Cu3SbS4 (No. 215)
functional: r2SCAN
mean Bader charge (Cu): 0.56 e
mean Bader charge (Sb): 1.42 e
mean Bader charge (S): -0.77 e

HfTcPtAl (No. 216)
functional: r2SCAN
formation energy: -0.9 eV/atom

NaTl2MoCl6 (No. 166)
functional: r2SCAN+U+rVV10
nearest neighbours (Mo–Cl): 2.45 Å
nearest neighbours (Na–Cl): 2.65 Å
nearest neighbours (Tl–Cl): 3.27 Å

RbPbMn2Cl8 (P-3)
functional: r2SCAN+U+rVV10
other spins edge below the valence band top: 0.21 eV
other spins edge above the conduction band bottom: 4.02 eV

Ca2MgAu4Al3 (No. 115)
functional: r2SCAN
mean Bader charge (Ca): 1.45 e
mean Bader charge (Mg): 1.53 e
mean Bader charge (Au): -2.27 e
mean Bader charge (Al): 1.55 e

CsBiSnS3 (No. 11)
functional: r2SCAN+rVV10
band centre from the valence band top (filled shells, Sn 5s): -6.18 eV
electrons per atom (filled shells, Sn 5p): 2.0
electrons per atom (filled shells, S 3p): 4.8
band centre from the valence band top (filled shells, S 3p): -2.66 eV

Ta12P7 (No. 174)
functional: r2SCAN
remark: metallic, and in good metals electrons carry most of the heat
bulk over shear modulus: 2.01
longitudinal sound speed: 5.36 km/s
transverse sound speed: 2.93 km/s
mean sound speed: 3.27 km/s
Debye temperature: 390 K
minimum lattice thermal conductivity: 1.0 W/(m K)

OsBr2Cl2 (Cmmm)
functional: HSE06
calculated band gap: 1.7 eV